With r2SCAN, we obtain for S₂SbY₄ (Cmcm) a bulk modulus of 81 GPa. Calculations on Cr₂Fe₃O₁₂Si₃ (Cc) with HSE06 yield a calculated least direct gap of 3.77 eV. With HSE06 + spin-orbit coupling, we obtain for 54R-SZn (R3m) an effective density of valence states at 300 K of 4.1e+19 per cm³. Calculations on Te₆Tl₃TmY₂ (C2/m) with r²SCAN+rVV10 shifted to the HSE06 gap (remark: 4f levels left out) yield a calculated onset above band gap of 1.42 eV, an onset of direct absorption at 10 per μm of 2.85 eV, a direct absorption at 589 nm of 0.080 per μm and an efficiency of an ideal solar cell 0.5 μm thick by direct absorption of 5.2 %. Calculations on InNaO₈W₂ (P2/c) with r2SCAN yield an electron density of states mass of 10 m_e, an effective density of conduction states at 300 K of 8.3e+20 per cm³, a distance to the next conduction band of 0.03 eV, a hole mass of 4.5 m_e, a hole density of states mass of 7.6 m_e and an effective density of valence states at 300 K of 5.3e+20 per cm³. With r2SCAN, we obtain for CuPu₃S₆ (Cmc2₁) a nearest neighbours (Cu–S) of 2.30 Å and a nearest neighbours (Pu–S) of 2.71 Å. Calculations on CrO₆SbSn (P-31c) with r²SCAN+U shifted to the HSE06 gap yield an onset of direct absorption at 1 per μm of 3.90 eV, a calculated onset above band gap of 1.03 eV, an onset of direct absorption at 10 per μm of 4.72 eV, a direct absorption at 589 nm of 0.00 per μm and an efficiency of an ideal solar cell 0.5 μm thick by direct absorption of 0.6 %. With r2SCAN, we obtain for Hf₄In₃Mo (P4/mmm) an absorption of a small sphere in water (400 to 700 nm) of 11 μm²/μm³ and an absorption of a small sphere in water (700 to 1350 nm) of 4.1 μm²/μm³. With r2SCAN, we obtain for Cu₂In₃La₂ (C2/m) an electrons per atom (filled shells, La 5d) of 2.2, a band centre from the Fermi level (filled shells, La 5d) of -1.81 eV, an electrons per atom (filled shells, La 4f) of 0.1, a band centre from the Fermi level (filled shells, La 4f) of -1.42 eV, an electrons per atom (filled shells, Cu 3d) of 9.7 and a band centre from the Fermi level (filled shells, Cu 3d) of -3.19 eV. With r²SCAN shifted to the HSE06 gap, we obtain for AgAl₃As₂Se₂ (P-4m2) a refractive index at long wavelengths of 2.62, an electronic permittivity of 6.86, a refractive index at 589 nm of 2.88, a birefringence at long wavelengths of 0.043, a birefringence at 589 nm of 0.023 and an onset of direct absorption at 1 per μm of 2.16 eV. With r2SCAN, we obtain for InTi₂Zr (P4/mmm) a log moment slope with log volume of 1.73 and a hydrostatic bulk modulus of 95.3 GPa. With r2SCAN, we obtain for LaIrIn (P-62m) an electrons per atom (filled shells, In 5s) of 1.1, a band centre from the Fermi level (filled shells, In 5s) of -5.79 eV, an electrons per atom (filled shells, In 5p) of 2.0 and a band centre from the Fermi level (filled shells, In 5p) of -2.82 eV. With r²SCAN+U, we obtain for CoMgO₆Si₂ orthopyroxene an electron density of states mass of 19 m_e, an effective density of conduction states at 300 K of 2.1e+21 per cm³, a distance to the next conduction band of its spin of 0.00 eV, a hole mass of 30 m_e, a hole density of states mass of 18 m_e and an effective density of valence states at 300 K of 2e+21 per cm³. Calculations on CuFe₃ (Cmmm) with r2SCAN yield a shear modulus of 68.0 GPa, a Young's modulus of 180 GPa, a Poisson ratio of 0.32, a density of 8.18 g/cm³, a hydrostatic bulk modulus of 171 GPa and a universal anisotropy index of 2.9. With r2SCAN, we obtain for Au₄Ca₂Ga₃Sb (P-4m2) a plasma frequency of 5.24 eV, a rms Fermi velocity of 7.06 ×10⁵ m/s, a resistivity times mean free path of 13.3 ×10⁻¹⁶ Ω m², a lowest plasma frequency of 3.93 eV, a highest plasma frequency of 5.79 eV and a resistivity times mean free path along best axis of 11.0 ×10⁻¹⁶ Ω m². Calculations on NiPSe (Pmn2₁) with r2SCAN yield an energy of formation of -0.33 eV per atom. With r²SCAN+rVV10, we obtain for ordered HgTe₀.₅S₀.₅ (I-42d) a states at the Fermi level per eV per atom of its element (Hg 5d) of 0.001, a states at the Fermi level per eV per atom of its element (Te 5s) of 0.00, a states at the Fermi level per eV per atom of its element (Te 5p) of 0.009 and a states at the Fermi level per eV per atom of its element (S 3p) of 0.006. With r2SCAN, we obtain for Co₂Hf₂Ni (Immm) a calculated band gap with spin-orbit coupling of 0.00 eV. Calculations on RbCoPu2S4 (Cmcm) with r2SCAN yield a volume of 24.4 Å³ per atom. Calculations on BaZn₄Zr (P6/mmm) with r2SCAN yield an interband ε2 (0.5 eV) of 45, an interband ε2 (0.75 eV) of 24, an interband ε2 (1 eV) of 17, an interband ε2 (1.25 eV) of 19, an interband ε2 (1.5 eV) of 18 and an interband ε2 (2 eV) of 20. Calculations on Cu₂GeTe₂ (C2/c) with r²SCAN+rVV10 yield a volume of 23.8 Å³ per atom. With r²SCAN+rVV10, we obtain for CoTe₄V (P2/m) a states at Fermi level with spin-orbit coupling of 0.64 per eV per atom. With r²SCAN+U, we obtain for CrMg₂O₆W (P2₁/c) a mean Bader basin volume (Mg) of 4.9 Å³, a mean Bader basin volume (Cr) of 7.7 Å³, a mean Bader basin volume (W) of 9.5 Å³ and a mean Bader basin volume (O) of 12.3 Å³. With r2SCAN, we obtain for Mo₄VW₄ (Fmmm) a calculated band gap of 0.00 eV.